orthorhombic ordered ZnS₀.₂Te₀.₈ (Imm2) / GW (G0W0@r2SCAN) / calculated E_g 2.23 eV